DFT results

HgCdS2 (P3m1) / SevenNet-l3i5+D3(BJ) (machine-learned potential) / ΔH_f -0.45 eV atom⁻¹
WRe3 (P4/mmm) / LAK / ΔH_f 0.11 eV atom⁻¹
La6ZnInC2 (P4/mmm, tetragonal) / SevenNet-l3i5 (machine-learned potential) / ΔH_f -0.27 eV atom⁻¹
iridium(IV) oxide (P42/mnm, tetragonal) / TPSS (remark: doubtful: it includes the strain energy of another functional's geometry) / ΔH_f -0.75 eV atom⁻¹ [lab value: formation enthalpy = -249.4 kJ/mol]
HfP2S6 (Fdd2) / PET-MAD-S 1.6 (machine-learned potential) / ΔH_f -0.84 eV atom⁻¹
ordered ZnSe0.2Te0.8 (R3m, rhombohedral) / PET-OMAD-S (machine-learned potential) / ΔH_f -0.44 eV atom⁻¹
YCuOSe (R3m) / PBEsol / ΔH_f -1.82 eV atom⁻¹
WMoP3Sb (Cm, monoclinic) / r2SCAN / ΔH_f -0.24 eV atom⁻¹
PbMgSSe (Pmm2, orthorhombic) / MS2 (remark: doubtful: it includes the strain energy of another functional's geometry) / ΔH_f -0.84 eV atom⁻¹
ZnSnO2 (P4mm, tetragonal) / PBE+D3 (remark: doubtful: it includes the strain energy of another functional's geometry) / ΔH_f -1.14 eV atom⁻¹
In3Li5O4 (Pm) / SevenNet-l3i5 (machine-learned potential) (remark: doubtful: it relaxed to a cell whose proportions differ from the given one's by over 8%) / ΔH_f -1.22 eV atom⁻¹
HfZrTi2Se8 (P422, tetragonal) / r2SCAN (remark: doubtful: it includes the strain energy of another functional's geometry) / ΔH_f -1.09 eV atom⁻¹